Computed values

Compound & System & Theory & Remark & Result \\
\hline
substitutional Te on Ge or Si sites at the Ge/Si$_{0.25}$Ge$_{0.75}$(001) interface & 1.59×10¹⁴ atoms/cm² & r2SCAN & the alloy is an ordered stand-in & relative energy when substituting for Ge in the first Ge atomic layer (main interface site = 0) 0.03 eV; dopant energy on the Ge lattice site in the second Ge atomic layer from the interface, relative to the primary interface site 0.33 eV; substitutional impurity energy in the bulk of the germanium, referenced to the principal interfacial site 0.05 eV \\
P_Si at the β-Si$_3$N$_4$/Si(111) interface & 1.95×10¹⁴ atoms/cm² & r2SCAN & another sort of site lies lower; a nearly equal site gives another shift; energies inside the insulator are largely the cost of charging the slab; an idealized interface; this method failed its lab check & substitutional impurity energy in the bulk of the silicon, referenced to the principal interfacial site 0.19 eV; E(Si site, 6th atomic layer of Si) − E(main interface site) 0.17 eV; energy at the substitutional site in the third Si atomic layer relative to the main interface site 0.00 eV; relative energy when substituting for Si in the first Si atomic layer (main interface site = 0) 0.66 eV; dopant energy on the Si lattice site in the second Si atomic layer from the interface, relative to the primary interface site 0.07 eV; relative defect energy of X_N in the interface, referred to the main interface site -0.46 eV \\
interstitial oxygen impurity at the film-substrate interface of GaP on Si(001) & 1.69×10¹⁴ atoms/cm² & r2SCAN & - & ΔE (interstitial in Si bulk minus main interface site) 0.20 eV; E(interstitial at interface) − E(main interface site) 0.00 eV; ΔE (interstitial in GaP interior minus main interface site) 1.60 eV \\
W in place of Ti at the interface of TiSi(101) on Si(001) & 1.69×10¹⁴ per cm² & HSE06 & an idealized interface; the same calculation in r2SCAN failed its lab check & site energy when replacing titanium in the second atomic layer of TiSi, with the main interface site taken as zero 0.00 eV; E$_{rel}$ (Ti site, TiSi interior, main interface site = 0) 0.13 eV \\
B in place of Si at the interface of NiSi(100) on Si(111) & 1.3×10¹⁴ per cm² & HSE06 & a nearly equal site gives another shift; the contact is strongly strained; an idealized interface; the same calculation in r2SCAN failed its lab check & substitutional impurity energy in the bulk of the silicon, referenced to the principal interfacial site 0.78 eV; energy at the substitutional site in the third Si atomic layer relative to the main interface site 0.06 eV; dopant energy on the Si lattice site in the second Si atomic layer from the interface, relative to the primary interface site 0.07 eV; relative energy when substituting for Si in the first Si atomic layer (main interface site = 0) 0.00 eV; E$_{rel}$ (Si site, NiSi interior, main interface site = 0) 1.31 eV \\
interfacial Pt_Co in CoSi$_2$(001)/Si$_{0.5}$Ge$_{0.5}$(001) & 1.62×10¹⁴ atoms/cm² & HSE06 & the contact is strongly strained; an idealized interface; the same calculation in r2SCAN failed its lab check & energy of the impurity replacing Co in the third atomic layer of CoSi$_2$ with respect to the main interface site 0.00 eV; E$_{rel}$ (Co site, CoSi$_2$ interior, main interface site = 0) -0.23 eV \\
C_Si substitutional defect at the Si(110)-SiO$_2$ interface, abrupt-interface model & 1.59×10¹⁴ atoms/cm² & r2SCAN & energies inside the oxide are probably several eV too high; an idealized interface; this method failed its lab check & E$_{rel}$ (O site, SiO$_2$ interior, main interface site = 0) 3.45 eV \\
Se substituting for P at the In$_{0.5}$Al$_{0.5}$P/In$_{0.5}$Ga$_{0.5}$P(001) heterointerface & 1.55×10¹⁴ atoms/cm² & HSE06 & - & E$_{rel}$ (P site, In$_{0.5}$Ga$_{0.5}$P interior, main interface site = 0) -0.03 eV; energy of the impurity replacing P in the third atomic layer of In$_{0.5}$Ga$_{0.5}$P with respect to the main interface site 0.00 eV; energy change on moving the impurity from the main interface site to the P site in the first atomic layer of In$_{0.5}$Ga$_{0.5}$P 0.01 eV; E$_{rel}$ (P site, In$_{0.5}$Al$_{0.5}$P interior, main interface site = 0) 0.02 eV \\
B_Si at the ScSi(010)/Si(001) interface & 1.69×10¹⁴ atoms/cm² & r2SCAN & another sort of site lies lower; a nearly equal site gives another shift; a lone dopant may differ; an idealized interface; this method failed its lab check & E$_{rel}$ (Si site, ScSi interior, main interface site = 0) 1.37 eV \\
AlAs/GaAs(001) heterojunction with an interfacial F interstitial & 1.56×10¹⁴ atoms/cm² & HSE06 & - & ΔE (interstitial in GaAs interior minus main interface site) 0.82 eV; E(interstitial at interface) − E(main interface site) -0.01 eV; ΔE (interstitial in AlAs interior minus main interface site) 0.11 eV \\
Bi_Ge at the NiGe(101)/Ge(111) interface & 1.79×10¹⁴ atoms/cm² & HSE06 & an idealized interface; the same calculation in r2SCAN failed its lab check & substitutional impurity energy in the bulk of the germanium, referenced to the principal interfacial site 1.39 eV; energy at the substitutional site in the third Ge atomic layer relative to the main interface site 0.95 eV; energy change on moving the impurity from the main interface site to the Ge site in the first atomic layer of NiGe 0.00 eV; E$_{rel}$ (Ge site, NiGe interior, main interface site = 0) 0.95 eV \\
CoSi$_2$(001)/Si(001) interface containing a half-occupied Co plane, with Sc substituted for Co & 1.69×10¹⁴ atoms/cm² & HSE06 & another sort of site lies lower; the contact is strongly strained; a lone dopant may differ; an idealized interface; the same calculation in r2SCAN failed its lab check & relative defect energy of X_Co in the interface, referred to the main interface site 0.00 eV; E(interstitial at interface) − E(main interface site) -0.65 eV; E$_{rel}$ (Co site, CoSi$_2$ interior, main interface site = 0) 2.57 eV \\
F as an interstitial at the interface of Al(001) on Si(001) & 1.69×10¹⁴ per cm² & HSE06 & another sort of site lies lower; the contact is strongly strained; a lone dopant may differ; an idealized interface; the same calculation in r2SCAN failed its lab check & ΔE (interstitial in Si bulk minus main interface site) 2.25 eV; E(interstitial at interface) − E(main interface site) 0.00 eV; ΔE (interstitial in Al bulk minus main interface site) 1.64 eV \\
Se in place of Si at the interface of PtSi(001) on Si(001) & 0.84×10¹⁴ per cm² & r2SCAN & an idealized interface; this method failed its lab check & substitutional impurity energy in the bulk of the silicon, referenced to the principal interfacial site 1.95 eV; energy change on moving the dopant from the main interface site to the Si lattice site in the seventh atomic layer on the Si side 1.77 eV; energy at the substitutional site in the third Si atomic layer relative to the main interface site 0.57 eV; dopant energy on the Si lattice site in the second Si atomic layer from the interface, relative to the primary interface site 0.14 eV; relative energy when substituting for Si in the first Si atomic layer (main interface site = 0) 0.00 eV; E(interstitial at interface) − E(main interface site) -0.09 eV \\
substitutional La on the Ti site at the C49-TiSi$_2$(131)/Si(111) interface & 1.3×10¹⁴ atoms/cm² & r2SCAN & an idealized interface; this method failed its lab check & dopant energy at an Ti lattice site in layer 1 of C49-TiSi$_2$, with the main interface site as zero 0.00 eV; substitutional impurity energy on the Ti site in bulk C49-TiSi$_2$, relative to the main interface site 3.45 eV \\
Si_Ge at the NiGe(101)/Ge(111) interface & 1.79×10¹⁴ atoms/cm² & r2SCAN & an idealized interface; this method failed its lab check & substitutional impurity energy in the bulk of the germanium, referenced to the principal interfacial site 0.29 eV; E(Ge site, 6th atomic layer of Ge) − E(main interface site) 0.28 eV; energy at the substitutional site in the third Ge atomic layer relative to the main interface site 0.26 eV; relative energy when substituting for Ge in the first Ge atomic layer (main interface site = 0) 0.28 eV; energy change on moving the impurity from the main interface site to the Ge site in the first atomic layer of NiGe 0.23 eV; site energy when replacing germanium in the second atomic layer of NiGe, with the main interface site taken as zero 0.00 eV \\